Computed values

LDA gives Mn4GaC2As (P-6m2, #187) a computed energy band gap of 0.00 eV.
HSE06 predicts that an Y2Sc4Sn3O2(101) slab (I4/mmm, #139) (t_film = 8.5 Å) (remark: doubtful: the gap is so narrow that the bands may be crossed or inverted) has a computed energy band gap of 0.11 eV.
PBEsol predicts that the (010) surface of Cu2HgGeS3Se (Cm) (7.8 Å film) has a computed energy band gap of 1.17 eV.
HISS+SOC predicts that a LaAgOSe(100) slab (P4/nmm, #129) (t_film = 10.2 Å) has a computed energy band gap of 1.90 eV.